cubic ordered Al0.25Ga0.75P (space group P-43m) by DFT (PBE) → volume 21.2 Å^3/atom
monoclinic ordered PbS0.8Se0.2(100) surface (space group C2/m), 6.2 Å slab by r2SCAN meta-GGA → EA 3.89 eV
orthorhombic NaLi5S6 (space group Amm2) by HSE06 hybrid DFT (remark: doubtful: it includes the strain energy of another functional's geometry) → ΔH_mix relative to NaS (P-62m) and LiS (P-62m) 21.21 meV/atom
tetragonal Pd5Pt3 (space group I4/mmm) by DFT (PBEsol) (remark: doubtful) → mixing energy relative to Pt and Pd in the Fm-3m structure -26.75 meV/atom
monoclinic HfVSe2Te2 (space group Pm) by DFT (PBE) → total magnetic moment per atom 0.23 μ_B/atom
tetragonal RuPt4 (space group I4/mmm), neutral antisite Pt on the Ru sublattice (Pt_Ru), calculated in a cell of 25 atoms by DFT (PBE) → average displacement of first-nearest-neighbor atoms away from the defect site 0.033 Å, greatest distance moved by any host atom 0.051 Å
beta-AlH3 by PET-OMat-S (machine-learned potential) → B0 33 GPa [experimental value: AlH3 (R-3c): bulk modulus 47.9 GPa (298 K, DAC XRD compression)]
Pb4CdTe5 (space group I4/m) by r2SCAN meta-GGA → theoretical band gap Eg 0.28 eV
monoclinic ScInGa2N4 (space group Pm) by PET-OMat-S (machine-learned potential) → B0 141 GPa
tetragonal Ba2AlTaO6 (space group P4/mmm), Pb substituting for Al (Pb_Al), 1 of 4 replaced by r2SCAN+rVV10 → total magnetization of the cell 1 Bohr magnetons, largest atomic spin magnetic moment 0.249 Bohr magnetons
trigonal InBP2(11-20) surface (space group P3m1), 7.2 Å slab by r2SCAN meta-GGA → ionization energy 5.02 eV
HfPd2, (110) film, about 10 Å thick by DFT (PBE) → electron work function 4.28 eV
In6Se5S (space group Cm) by PBE+D3(BJ) → volume 28.8 Å^3/atom
Cu3TeS3Cl (space group R3m), neutral Cu vacancy, 32-atom cell, from the pure elements by PET-OMat-S+D3(BJ) (machine-learned potential) → E_f 0.37 eV
alpha-Ga2O3(0001) surface (space group R-3c), 6.7 Å slab by DFT (PBEsol) → ionization energy 7.23 eV
orthorhombic In3PAsSb(100) surface (space group Imm2), 6.6 Å slab by DFT (PBE) → EA 4.41 eV
cubic CdCuSb (space group F-43m) by DFT (PBE) → lattice constant a 6.375 Å [experimental value: a = 6.26 Å (C1)]
zincblende AlAs(110) surface, 12.0 Å slab by WC (remark: doubtful: it includes the strain energy of another functional's geometry) → surface energy 0.81 J m-2
orthorhombic MgZn4SeTe4 (space group Imm2) by DFT (PBEsol) → electron effective mass 0.10 m₀
wurtzite CdTe(10-10) surface, 7.9 Å slab by PBE+D3(BJ) → ionization energy 5.26 eV [experimental value: CdTe (F-43m): ionisation energy 5.7 eV]
GeSiO4 (space group C2221), (110) surface, 15.2 Å film by MACE-MPA-0 (machine-learned potential) → surface energy 0.92 J m-2
Ga3PAs2 (space group P63mc) by HSE06@PBE → theoretical band gap Eg 1.50 eV
NaLiMgMn3O8 (space group R3m) by r2SCAN meta-GGA (remark: doubtful: it includes the strain energy of another functional's geometry) → formation energy -2.21 eV per atom
tetragonal CsMn2P2(101) surface (space group I4/mmm), 3.7 Å slab by DFT (PBE) → total magnetic moment per atom 1.35 μ_B/atom